crystal & space group & theory & remark & energy of mixing from Bi2SbAsSeTe5 and In2SbAsSeTe5 in the Pm structure [meV/atom] \\
\hline
InBiSbAsSeTe5 & Pm & LDA & doubtful: it includes the strain energy of another functional's geometry & 0.186 \\